Simulation summary

[HLE16] Ga4AlAsSb4 [Imm2] (remark: doubtful: the gap is so narrow that the bands may be inverted): directional harmonic mean hole mass ⟨1/mh*⟩⁻¹ = 0.055 m0